Calculated properties

rVV10 gives the neutral lanthanum vacancy (V_{La}) in lanthanum diiodide (LaI2) (Cm, monoclinic) (36 atoms per supercell) a density of states within about 0.4 eV of the Fermi level of 0.716 states/eV per atom. r²SCAN predicts that the (010) surface plane of Al2 As3 In1 (Cc, monoclinic) (12.3 Å thick film) has a surface energy of 0.7 J/m². r²SCAN gives Pd substituting for Au in AuCu3 (Pmmm) (1 in 8) a density of states within about 0.4 eV of the Fermi level of 0.279 states/eV per atom. PBEsol gives a lithium-on-tin substitution (Li_{Sn}) in Au1 Bi1 Sn1 (P3m1, trigonal) (1 in every 9 substituted) (remark: doubtful: it relaxed to a cell whose proportions differ from the given one's by over 8%) a density of states within about 0.4 eV of the Fermi level of 0.502 states/eV per atom. r2SCAN+SOC predicts that an antimony-on-niobium substitution (Sb_{Nb}) (5-fold site) in Ba2 Nb5 O9 (P4/mmm, tetragonal) (1 in every 10 substituted) has a density of states within about 0.4 eV of the Fermi level of 0.205 states/eV per atom. PBEsol gives a neutral tin-on-selenium antisite defect (Sn_{Se}) (site 2 of 2) in La4 Sb1 Se2 Sn1 (P2/m, monoclinic) (32-atom supercell, referenced to the pure elements) a formation energy of 2.7 eV. vdW-DF-cx predicts that a copper-on-manganese substitution (Cu_{Mn}) (4-fold site) in Mn5 Ni1 S8 (I-4m2, tetragonal) (1 in every 10 substituted) (remark: doubtful: it includes the strain energy of another functional's geometry) has a substitution energy of 0.1 eV. PET-MAD-S 1.6 (machine-learned potential) predicts that the neutral bismuth vacancy (V_{Bi}) in Ba5 Bi1 Sn2 (I4/mcm, tetragonal) (32-atom supercell, referenced to the pure elements) has a formation energy of 3.6 eV. HISS+SOC predicts that the (010) surface plane of ordered Mg0.2Cd0.4Zn0.4S (Cm, monoclinic) (7.9 Å thick film) has an ionization potential of 7.2 eV. BLYP predicts that the (100) surface plane of Ba1 Bi2 Zn2 (I4/mmm, tetragonal) (5.0 Å thick film) has a work function of 3.4 eV. MS1 predicts that an antimony-on-silicon substitution (Sb_{Si}) in Hf5 Si3 (P63/mcm, hexagonal) (1 in every 12 substituted) (remark: doubtful: it includes the strain energy of another functional's geometry) has a substitution energy of 0.6 eV. LDA gives the (11-20) surface plane of Co4 Ni2 Pt1 (R3m, rhombohedral) (6.4 Å thick film) a density of states within about 0.2 eV of the Fermi level of 1.336 states/eV per atom and a largest spin moment on one atom of 1.919 μB. HSE06 predicts that a titanium-on-calcium substitution (Ti_{Ca}) in Bi1 Ca1 Pd6 (P4/mmm, tetragonal) (1 in every 4 substituted) (remark: doubtful) has a substitution energy of -0.3 eV. PBEsol predicts that the (100) surface plane of Cd1 Pb1 Sn1 Te3 (Imm2, orthorhombic) (4.4 Å thick film) has an electron affinity of 3.7 eV. r²SCAN predicts that the (10-10) surface plane of Bi1 Cu1 Yb1 (P63mc, hexagonal) (7.9 Å thick film) has a mean distance to the nearest neighbour of 2.750 Å, a distance between the film's outermost nuclei of 6.873 Å and a shortest distance between two atoms of 2.628 Å. r²SCAN gives the (100) surface plane of Pt1 Zn3 (Pmmn, orthorhombic) (6.5 Å thick film) a surface energy of 1.1 J/m². HSE06 predicts that a phosphorus-on-tellurium substitution (P_{Te}) in a sheet of Mo1 Se1 Te1 (1 in every 12 substituted) (remark: doubtful) has an electron affinity of 4.7 eV. r²SCAN predicts that the (110) surface plane of K1 Na2 Sb1 (Fm-3m, cubic) (5.4 Å thick film) has an ionization potential of 2.7 eV. MACE-MPA-0 (machine-learned potential) gives Ca1 O6 Ru2 (P-31m, trigonal) an elastic constant C44 of 23.11 GPa, a Poisson's ratio (Hill average) of 0.308, a longitudinal speed of sound in a polycrystal of 4.785 km/s, a transverse speed of sound in a polycrystal of 2.521 km/s and an elastic Debye temperature of 354.4 K. r²SCAN gives the (100) surface plane of Pd1 Pt1 Sc1 Zn1 (I-4m2, tetragonal) (4.1 Å thick film) a surface energy of 1.5 J/m². MACE-MPA-0+D3(BJ) (machine-learned potential) predicts that an indium-on-zirconium substitution (In_{Zr}) in a sheet of Pt1 S1 Se3 Zr1 (1 in every 6 substituted) has a substitution energy of 2.8 eV. PBEsol gives a cadmium-on-gallium substitution (Cd_{Ga}) in Ga1 N1 Ti2 (P63/mmc, hexagonal) (1 in every 8 substituted) a density of states within about 0.4 eV of the Fermi level of 0.434 states/eV per atom. r2SCAN+SOC predicts that the (010) surface plane of Hf1 Pt1 Si1 (P21/m, monoclinic) (7.8 Å thick film) has a work function of 4.6 eV. r²SCAN predicts that the (10-10) surface plane of Cr1 Rh5 (P-62m, hexagonal) (16.0 Å thick film) has a surface energy of 2.9 J/m².